Calculated properties

- WFe2 Laves phase, Ni at infinite dilution: DFT (r2SCAN) (remark: it replaces Fe) solution energy referenced to the solute chemical potential at saturation 0.39 eV, ΔV -2.0 Å³ per solute atom, impurity moment μ_imp 0.8 μB
- Nb4AlC3 [P63/mmc], dilute Co solute: DFT (r2SCAN) (remark: it replaces Al) solution energy referenced to the solute chemical potential at saturation 1.45 eV, ΔV -1.7 Å³ per solute atom, impurity moment μ_imp 1.9 μB
- Nb3Se4 [P6_3/m], Cu at infinite dilution: DFT (r2SCAN) (remark: it replaces Nb) solution energy referenced to the solute chemical potential at saturation 1.04 eV, ΔV 5.1 Å³ per solute atom
- rock salt yttrium arsenide [Fm-3m], Mo at infinite dilution: DFT (r2SCAN) (remark: it replaces Y) solution energy referenced to the solute chemical potential at saturation 1.56 eV, ΔV -14.2 Å³ per solute atom, impurity moment μ_imp 2.1 μB
- ErMnNi4 [F-43m], Sc at infinite dilution: DFT (r2SCAN) (remark: it replaces Er; 4f moments left out) solution energy referenced to the solute chemical potential at saturation -0.02 eV, ΔV -3.9 Å³ per solute atom, impurity moment μ_imp -0.1 μB
- AlTi3N4 [Pm-3m], Co at infinite dilution: DFT (r2SCAN) (remark: it replaces Al) solution energy referenced to the solute chemical potential at saturation -1.95 eV, ΔV 0.8 Å³ per solute atom, impurity moment μ_imp 2.0 μB
- 211 MAX phase vanadium aluminum carbide, Cu at infinite dilution: DFT (r2SCAN) (remark: it replaces Al) solution energy referenced to the solute chemical potential at saturation 0.37 eV, ΔV -1.7 Å³ per solute atom
- TiTaN2 [P4/mmm], dilute Rh solute: DFT (r2SCAN) (remark: it replaces Ta) solution energy referenced to the solute chemical potential at saturation 2.04 eV, ΔV 1.5 Å³ per solute atom, impurity moment μ_imp 1.3 μB
- epsilon-tungsten semicarbide, Cr at infinite dilution: DFT (r2SCAN) (remark: it replaces W) solution energy referenced to the solute chemical potential at saturation -0.05 eV, ΔV -2.0 Å³ per solute atom, impurity moment μ_imp 2.0 μB
- CaCo2Ge2 [I4/mmm], dilute boron on the germanium site (BGe): DFT (r2SCAN) solution energy referenced to the solute chemical potential at saturation 0.75 eV, ΔV -9.3 Å³ per solute atom
- CaGaN [P4/nmm], Ta at infinite dilution: DFT (r2SCAN) (remark: it replaces Ca) solution energy referenced to the solute chemical potential at saturation 0.97 eV, ΔV -15.1 Å³ per solute atom
- Hf3Zn3N [Fd-3m], La at infinite dilution: DFT (r2SCAN) (remark: it replaces Hf) solution energy referenced to the solute chemical potential at saturation 1.96 eV, ΔV 12.6 Å³ per solute atom
- A15 V3Ge [Pm-3n], Te at infinite dilution: DFT (r2SCAN) (remark: it replaces Ge) solution energy referenced to the solute chemical potential at saturation 0.35 eV, ΔV 5.4 Å³ per solute atom
- BaIn4 [I4/mmm], Cu at infinite dilution: DFT (r2SCAN) (remark: it replaces In) solution energy referenced to the solute chemical potential at saturation 0.07 eV, ΔV -20.1 Å³ per solute atom
- Ti2AlN [P63/mmc], dilute C solute on N's site: DFT (r2SCAN) solution energy referenced to the solute chemical potential at saturation -0.14 eV, ΔV 2.4 Å³ per solute atom
- Mo5Ge3 [I4/mcm], dilute P solute: DFT (r2SCAN) (remark: it replaces Ge) solution energy referenced to the solute chemical potential at saturation 0.58 eV, ΔV -3.2 Å³ per solute atom
- C54 TiGe2 [Fddd], dilute Hf solute: DFT (r2SCAN) (remark: it replaces Ti) solution energy referenced to the solute chemical potential at saturation 0.38 eV, ΔV 5.9 Å³ per solute atom
- V5Si3 [P63/mcm], dilute Cu solute: DFT (r2SCAN) (remark: it replaces V) solution energy referenced to the solute chemical potential at saturation 0.95 eV, ΔV -1.6 Å³ per solute atom
- WFe2P12 [Pbcn], Si at infinite dilution: DFT (r2SCAN) (remark: it replaces Fe) solution energy referenced to the solute chemical potential at saturation 0.33 eV, ΔV 8.3 Å³ per solute atom
- Ni4B3 [C2/c], Al at infinite dilution: DFT (r2SCAN) (remark: it replaces Ni) solution energy referenced to the solute chemical potential at saturation 0.85 eV, ΔV 3.1 Å³ per solute atom
- layered perovskite distrontium ruthenate [I4/mmm], Mg at infinite dilution: DFT (r2SCAN) (remark: it replaces Ru) solution energy referenced to the solute chemical potential at saturation 0.13 eV, ΔV 1.9 Å³ per solute atom
- NaLuPd6O8 [Pm-3], dilute Ir solute: DFT (r2SCAN) (remark: it replaces Pd) solution energy referenced to the solute chemical potential at saturation 1.03 eV, ΔV 0.0 Å³ per solute atom, impurity moment μ_imp 0.2 μB
- Hf3Si2 [P4/mbm], Sb at infinite dilution: DFT (r2SCAN) (remark: it replaces Si) solution energy referenced to the solute chemical potential at saturation 0.52 eV, ΔV 10.0 Å³ per solute atom
- Y4C5 [Pbam], Al at infinite dilution: DFT (r2SCAN) (remark: it replaces C) solution energy referenced to the solute chemical potential at saturation 2.61 eV, ΔV 13.9 Å³ per solute atom